HSE06 (partly with r2SCAN force constants) + T-matrix gives Co on Mg's site in MgO [Fm-3m] (neutral, 3 unpaired electrons) (remark: not checked against measurements; leaves out scattering by the defect's spin or reorientation) a lowest resonance frequency of phonon scattering from scattering phase shifts, sharp and broad resonances alike of 5.5 THz.
PBEsol (partly with r2SCAN force constants) + T-matrix gives a substitutional Pt impurity at the C site (PtC) in 3C-SiC (q = +2) (remark: not checked against measurements; the defect's scattering is probably a little low; a charged defect's resonance can depend on the cell's size; from a small supercell, whose images affect the defect strongly) a lowest resonance frequency of phonon scattering from scattering phase shifts, sharp and broad resonances alike of 2.5 THz.
r2SCAN + T-matrix predicts that a substitutional S impurity at the O site (SO) in rutile SnO$_{2}$ (charge state q = 0) (remark: not checked against measurements) has a lowest resonance frequency of phonon scattering from scattering phase shifts, sharp and broad resonances alike of 2.9 THz.
r2SCAN + T-matrix predicts that a substitutional La impurity at the In site (LaIn) in zinc-blende InP (charge state q = 0) (remark: not checked against measurements) has a lowest resonance frequency of phonon scattering from scattering phase shifts, sharp and broad resonances alike of 1.2 THz.